paraelectric LiTaO3, under uniaxial strain of -2.25% in the [1-100] direction, other dimensions fixed / PW91 / strain energy E_s 4.938 meV atom⁻¹ / σ (uniaxial, tension positive) -6.705 GPa